Calculated properties

Sb adsorbed on free-standing monolayer 1T-ZrS2 by r2SCAN+rVV10 (remark: such values missed their lab check) => trap level Et − Ev (0/-) 1.58 eV, trap depth Ec − Et (0/-) -0.05 eV, (0/-1) transition level referenced to vacuum -5.21 eV
diamond cubic silicon in No. 227, defect pair of a substitutional gallium impurity and a substitutional zinc impurity, net spin 1 μB at charge 0 and 0 μB at charge -1 by HISS (remark: this method missed its lab check) => trap level Et − Ev (0/-) 0.32 eV, trap depth Ec − Et (0/-) 1.09 eV
α-alumina, arsenic substitutional on aluminum, net spin 1 μB at charge -1 and 0 μB at charge -2 by r2SCAN (remark: this method missed its lab check) => trap level Et − Ev (-/2-) 5.65 eV, trap depth Ec − Et (-/2-) 1.50 eV
ordered Mg0.75Cd0.25Te in No. 215, germanium substitutional on tellurium, an ordered alloy by DD-RSH-CAM (remark: spin-orbit coupling matters here, and is left out; a charge may not be stable) => trap level Et − Ev (2+/+) 1.10 eV, trap depth Ec − Et (2+/+) 2.25 eV, trap level Et − Ev (+/0) 1.12 eV, trap depth Ec − Et (+/0) 2.23 eV
substitutional defect P_W in an unsupported 2H-WSe2 sheet one monolayer thick by r2SCAN+rVV10 + spin-orbit coupling (remark: such values missed their lab check) => trap level Et − Ev (+/0) -0.16 eV, trap depth Ec − Et (+/0) 1.57 eV, (+1/0) transition level referenced to vacuum -5.25 eV, trap level Et − Ev (0/-) 0.68 eV, trap depth Ec − Et (0/-) 0.73 eV, (0/-1) transition level referenced to vacuum -4.41 eV
β-silicon nitride in No. 176, defect pair of a carbon substitutional on silicon and a titanium substitutional on silicon, in its lowest form at each charge by r2SCAN (remark: its two charges lie on unlike sites or axes; not checked against measurements) => trap level Et − Ev (+/0) 0.32 eV, pressure derivative of the (+1/0) level position above the valence-band maximum -40 meV/GPa, pressure coefficient of EC − ε(+1/0) 54 meV/GPa
Ga3AlP4 in P-43m, interstitial H, an ordered alloy by G0W0@r2SCAN + r2SCAN relaxation energies (remark: a lower state may be missing; not converged with the cell's size; not checked against measurements) => trap level Et − Ev (+/-) 1.43 eV
periclase (magnesium oxide), defect pair of a boron substitutional on magnesium and a gallium substitutional on magnesium, in its lowest form at each charge by HSE06 (remark: not checked against measurements) => trap level Et − Ev (2+/0) 5.10 eV, pressure derivative of the (+2/0) level position above the valence-band maximum 35 meV/GPa, pressure coefficient of EC − ε(+2/0) 29 meV/GPa
ordered inverse spinel zinc orthostannate in No. 91, iridium substitutional on zinc, on the 4a site with 6 O neighbours at a mean 2.13 Å by G0W0@r2SCAN + r2SCAN relaxation energies (remark: spin-orbit coupling matters here, and is left out; less sure for a partly filled d or f shell; the host's gap may be too narrow; not converged with the cell's size; not checked against measurements) => trap level Et − Ev (2+/+) 1.80 eV
ordered Hf0.5Zr0.5O2 in No. 7, defect pair of a magnesium substitutional on hafnium and hydrogen in an interstitial position, net spin 0 μB at charge +1 and 1 μB at charge 0 by DD-r2SCAN (remark: one charge is never the lowest (negative U)) => trap level Et − Ev (+/0) 1.80 eV, trap depth Ec − Et (+/0) 4.53 eV
ordered Ga0.25Al0.75P in No. 215, arsenic in an interstitial position, an ordered alloy by r2SCAN with HSE06 band edges (remark: a charge may not be stable; a lower state may be missing; the guest may have taken a host atom's site; an unsure finite-size correction) => trap level Et − Ev (4+/+) 0.11 eV, trap depth Ec − Et (4+/+) 2.20 eV
ordered In0.5Al0.5P in No. 115, sulfur substitutional on phosphorus by HSE06 (remark: a charge may not be stable; this method missed its lab check) => trap level Et − Ev (+/-) 2.17 eV, trap depth Ec − Et (+/-) 0.09 eV
zinc-blende GaAs in F-43m, vacancy of As next to interstitial H, net spin 0 μB at charge 0 and 1 μB at charge -1, in a metastable form at charge 0 and -1 by HSE06 (remark: one charge is never the lowest (negative U)) => trap level Et − Ev (0/-) 1.20 eV, trap depth Ec − Et (0/-) 0.15 eV
wurtzite aluminum nitride in No. 186, defect pair of a beryllium substitutional on aluminum and a sulfur substitutional on nitrogen, in its lowest form at each charge by HSE06 (remark: not checked against measurements) => trap level Et − Ev (+/0) 0.30 eV, pressure derivative of the (+1/0) level position above the valence-band maximum -18 meV/GPa, pressure coefficient of EC − ε(+1/0) 62 meV/GPa
rutile magnesium fluoride in No. 136, iridium substitutional on magnesium by DD-RSH-CAM (remark: spin-orbit coupling matters here, and is left out; less sure for a partly filled d or f shell; the carriers may be the host's own; a charge may not be stable; the host's gap may be too wide) => trap level Et − Ev (3+/2+) 2.28 eV, trap depth Ec − Et (3+/2+) 11.93 eV
Al7BN8 in Cm, P on N's site, an ordered alloy, on the 2a site with 1 B + 3 Al neighbours at a mean 1.83 Å by HSE06 (remark: an unsure finite-size correction; the host's gap may be too narrow) => trap level Et − Ev (6+/4+) 0.87 eV, trap depth Ec − Et (6+/4+) 4.18 eV
ordered Mg0.5Zn0.5Se in No. 115, bismuth substitutional on selenium, an ordered alloy by DD-RSH-CAM (remark: spin-orbit coupling matters here, and is left out; this method missed its lab check) => trap level Et − Ev (3+/+) 0.83 eV, trap depth Ec − Et (3+/+) 2.93 eV, trap level Et − Ev (+/0) 1.47 eV, trap depth Ec − Et (+/0) 2.29 eV, trap level Et − Ev (0/-) 2.20 eV, trap depth Ec − Et (0/-) 1.55 eV
wurtzite GaN in P63mc, Ca on Ga's site next to P on N's site, net spin 0 μB at charge +1 and 1 μB at charge 0, in a metastable form at charge 0 by HISS (remark: this method missed its lab check) => trap level Et − Ev (+/0) 1.46 eV, trap depth Ec − Et (+/0) 2.60 eV
rhombohedral yttrium oxyfluoride in No. 166, nickel substitutional on yttrium by HSE06 (remark: less sure for a partly filled d or f shell; the carriers may be the host's own; a charge may not be stable; the host's gap may be too narrow; this method missed its lab check) => trap level Et − Ev (3+/2+) 0.47 eV, trap depth Ec − Et (3+/2+) 6.17 eV, trap level Et − Ev (2+/0) 1.08 eV, trap depth Ec − Et (2+/0) 5.56 eV
adsorbed fluorine atom on freestanding single-layer WS2 (2H phase) under a biaxial tensile strain of 4% by rev-vdW-DF2 (remark: such values missed their lab check) => trap level Et − Ev (+/0) 0.16 eV, trap depth Ec − Et (+/0) 0.85 eV, (+1/0) transition level referenced to vacuum -5.58 eV, trap level Et − Ev (0/-) 0.66 eV, trap depth Ec − Et (0/-) 0.35 eV, (0/-1) transition level referenced to vacuum -5.08 eV
additional iridium atom in the amorphous CaMgSi2O6 matrix, mean over cells' lowest sites by r2SCAN (remark: not checked against measurements; a learned potential made the glass) => trap level Et − Ev (3+/2+) 1.67 eV, trap level Et − Ev (2+/+) 1.89 eV, trap level Et − Ev (+/0) 2.37 eV, trap level Et − Ev (0/-) 2.81 eV
galena (lead sulfide) in No. 225, phosphorus substitutional on lead by HSE06 + a hydrogenic model with r2SCAN's band mass (remark: spin-orbit coupling matters here, and is left out; this method missed its lab check) => trap level Et − Ev (+/0) 0.80 eV, trap depth Ec − Et (+/0) 0.00 eV
YAG (YAG) in No. 230, boron in an interstitial position by HSE06 (remark: a lower state may be missing; the carriers may be the host's own; a charge may not be stable; the host's gap may be too narrow; this method missed its lab check) => trap level Et − Ev (2-/3-) 5.96 eV, trap depth Ec − Et (2-/3-) 0.33 eV
CuAu-type In0.5Ga0.5As, defect pair of a tellurium substitutional on arsenic and the gallium vacancy, an ordered alloy, in its lowest form at each charge by r2SCAN (remark: not checked against measurements) => trap level Et − Ev (-/2-) 0.21 eV, pressure derivative of the (-1/-2) level position above the valence-band maximum -2 meV/GPa, pressure coefficient of EC − ε(-1/-2) 98 meV/GPa